Calculated properties

| crystal | method | reaction energy of the hop [eV] |
|---|---|---|
| phosphorus atom moving along the Si⁰–Si³⁺–O pathway in model A of the interface between (001) silicon and SiO₂ (entry 5, with Si–Si distance 2.33 Å and Si–O–Si angle 131°) | HSE06 | 2.64 |